iron aluminum germanide (Fe6AlGe) (space group No. 123)
functional: PBEsol+DMFT
largest local d moment surviving at long times in the paramagnet: 1.718 μ_B
maximum short-time (τ = 0) d-shell moment: 2.288 μ_B

CoPd5 intermetallic (space group No. 189)
functional: PBEsol+DMFT
largest local d moment surviving at long times in the paramagnet: 1.949 μ_B
maximum short-time (τ = 0) d-shell moment: 2.073 μ_B
m*/m_band: 2.453

ZrRuPdGa intermetallic (space group No. 119)
functional: PBEsol+DMFT
largest local d moment surviving at long times in the paramagnet: 0.060 μ_B
maximum short-time (τ = 0) d-shell moment: 1.460 μ_B
m*/m_band: 1.059

TiPdNiAl intermetallic (space group No. 216)
functional: PBEsol+DMFT
largest local d moment surviving at long times in the paramagnet: 0.172 μ_B
maximum short-time (τ = 0) d-shell moment: 1.599 μ_B
m*/m_band: 1.272

LiRuSb2O6 (space group R3), on the lattice of LiRuBi2O6
functional: PBEsol+DMFT
largest local d moment surviving at long times in the paramagnet: 0.573 μ_B
maximum short-time (τ = 0) d-shell moment: 1.570 μ_B
m*/m_band: 1.470

titanium ruthenium oxide (TiRuO3) (space group No. 148)
functional: PBEsol+DMFT
largest local d moment surviving at long times in the paramagnet: 0.042 μ_B
maximum short-time (τ = 0) d-shell moment: 1.141 μ_B

NbFeIr6 (space group P-6m2)
functional: PBEsol+DMFT
remark: not the ground state
largest local d moment surviving at long times in the paramagnet: 1.764 μ_B
maximum short-time (τ = 0) d-shell moment: 2.421 μ_B
m*/m_band: 1.974

half-Heusler MnCoTe
functional: PBEsol+DMFT
largest local d moment surviving at long times in the paramagnet: 3.622 μ_B
maximum short-time (τ = 0) d-shell moment: 3.753 μ_B

TaCo2Sb2 (space group P-3m1)
functional: PBEsol+DMFT
largest local d moment surviving at long times in the paramagnet: 0.139 μ_B
maximum short-time (τ = 0) d-shell moment: 1.417 μ_B
m*/m_band: 1.181

orthorhombic FeS2, ε_biax = -0.75% in the (001) plane
functional: PBEsol+DMFT
largest local d moment surviving at long times in the paramagnet: 0.037 μ_B
maximum short-time (τ = 0) d-shell moment: 1.411 μ_B

BaMn2Bi2 intermetallic (space group No. 164)
functional: PBEsol+DMFT
remark: not the ground state
largest local d moment surviving at long times in the paramagnet: 4.067 μ_B
maximum short-time (τ = 0) d-shell moment: 4.129 μ_B

Mn2CoAl intermetallic (space group No. 216)
functional: PBEsol+DMFT
largest local d moment surviving at long times in the paramagnet: 3.163 μ_B
maximum short-time (τ = 0) d-shell moment: 3.418 μ_B

Ru2ZnAl3 intermetallic (space group No. 65), in the unit cell of Ru2AuAl3
functional: PBEsol+DMFT
largest local d moment surviving at long times in the paramagnet: 0.089 μ_B
maximum short-time (τ = 0) d-shell moment: 1.375 μ_B
m*/m_band: 1.110

MnFeGa (space group I4mm)
functional: PBEsol+DMFT
largest local d moment surviving at long times in the paramagnet: 2.271 μ_B
maximum short-time (τ = 0) d-shell moment: 2.838 μ_B

RhBiSe (space group P213), at 10 GPa
functional: PBEsol+DMFT
largest local d moment surviving at long times in the paramagnet: 0.000 μ_B
maximum short-time (τ = 0) d-shell moment: 1.148 μ_B

Pd7Ga (space group Fm-3m)
functional: PBEsol+DMFT
largest local d moment surviving at long times in the paramagnet: 0.088 μ_B
maximum short-time (τ = 0) d-shell moment: 0.721 μ_B
m*/m_band: 1.182

Zr2TiS3H3Br3 (space group No. 8)
functional: PBEsol+DMFT
largest local d moment surviving at long times in the paramagnet: 0.000 μ_B
maximum short-time (τ = 0) d-shell moment: 1.487 μ_B

Ta2Co intermetallic (space group No. 140)
functional: PBEsol+DMFT
largest local d moment surviving at long times in the paramagnet: 0.086 μ_B
maximum short-time (τ = 0) d-shell moment: 1.435 μ_B
m*/m_band: 1.075

VTiCN (space group No. 160)
functional: PBEsol+DMFT
largest local d moment surviving at long times in the paramagnet: 0.201 μ_B
maximum short-time (τ = 0) d-shell moment: 1.758 μ_B
m*/m_band: 1.257

lithium niobite (LiNbO2), ε_biax = +1% in the (10-10) plane
functional: PBEsol+DMFT
largest local d moment surviving at long times in the paramagnet: 0.065 μ_B
maximum short-time (τ = 0) d-shell moment: 1.512 μ_B

B19 TiAu (space group Pmma), -2% biaxial strain in the (100) plane
functional: PBEsol+DMFT
largest local d moment surviving at long times in the paramagnet: 0.520 μ_B
maximum short-time (τ = 0) d-shell moment: 1.730 μ_B
m*/m_band: 1.556

NiAl4Ga (space group P4/mmm), on the lattice of NiAl4Si
functional: PBEsol+DMFT
largest local d moment surviving at long times in the paramagnet: 0.000 μ_B
maximum short-time (τ = 0) d-shell moment: 0.944 μ_B
m*/m_band: 1.021

V3Re (space group Fm-3m)
functional: PBEsol+DMFT
largest local d moment surviving at long times in the paramagnet: 0.293 μ_B
maximum short-time (τ = 0) d-shell moment: 1.899 μ_B
m*/m_band: 1.249

CoPt3Al4 intermetallic (space group No. 146)
functional: PBEsol+DMFT
largest local d moment surviving at long times in the paramagnet: 0.517 μ_B
maximum short-time (τ = 0) d-shell moment: 1.412 μ_B
m*/m_band: 1.467